Mn1 Mo1 P2 (P63/mmc)
functional: r2SCAN
remark: doubtful
bulk modulus: 150 GPa

Ti3SnC (Pm-3m)
functional: vdW-DF-cx
bulk modulus: 157 GPa